DFT results

LDA gives cupric oxide (#131) (-0.8% axial strain in the [100] direction) a lowest zone-centre optic mode frequency (negative when imaginary) of 179.8 cm-1.
PBEsol gives RbMg4P3 (P4/mmm) a lowest zone-centre optic mode frequency (negative when imaginary) of 38.02 cm-1, an average ε$_∞$ of 6.752, an average lattice thermal conductivity at 300 K of 2.333 W/mK, a lattice contribution to the thermal conductivity normal to the c axis at 300 K of 3.177 W/mK, a c-axis lattice thermal conductivity at 300 K of 0.644 W/mK and a directionally averaged lattice thermal conductivity at 300 K without isotope scattering of 2.377 W/mK.
r²SCAN gives Al$_2$Ga$_5$As$_4$Sb$_3$ (#160) (-1.5% (10-10) biaxial strain, out-of-plane dimension fixed) a lowest zone-centre optic mode frequency (negative when imaginary) of 31.63 cm-1.
HSE06 gives Ga$_2$LaMg (#123) a lowest zone-centre optic mode frequency (negative when imaginary) of 46.94 cm-1.
PET-MAD-S 1.6 (machine-learned potential) gives InLu$_3$C$_2$F$_4$ (#8) a lowest zone-centre optic mode frequency (negative when imaginary) of 78.38 cm-1.
PBEsol gives Lu2RuNi3 (R-3m) (-3.6% biaxial strain in the (10-10) plane) a lowest zone-centre optic mode frequency (negative when imaginary) of 103.4 cm-1.
r²SCAN predicts that GaAlNP (P3m1) (-2.25% uniaxial strain along [11-20]) has a lowest zone-centre optic mode frequency (negative when imaginary) of 72.31 cm-1.
LDA predicts that Sn$_3$TeSe$_5$ (#146) (+1.5% (0001) biaxial strain, out-of-plane dimension fixed) has a lowest zone-centre optic mode frequency (negative when imaginary) of 56.54 cm-1.